DFT results

ZnBeSe2 (I-42d, tetragonal) by phonons at Γ and the response to a field (r2SCAN+rVV10) -> ε_static as supplied to AMSET 8.5, effective polar phonon frequency in energy units 39 meV
Tl2CdSnS4 (I-42m, tetragonal) by HSE -> electron complexity factor (HSE06) 1.1, effective mass m* of electrons along the axis of smallest mass from the HSE06 hybrid functional 0.29 mₑ, largest principal electron effective mass (HSE06) 0.61 mₑ, HSE06 minimum direct CB1–CB2 splitting near the CBM 1.71 eV, assured Fermi surface complexity factor for electrons from HSE06 1.1, assured electron density-of-states effective mass (HSE06) 0.46 mₑ
Ca4Nb2O9 (P-3c1, trigonal) by HSE -> calculated band gap 5.58 eV
ErAgS2 (I4_1md, tetragonal) by HSE06+D3 (remark: 4f levels left out) -> calculated smallest direct band-gap energy Eg,dir 3.35 eV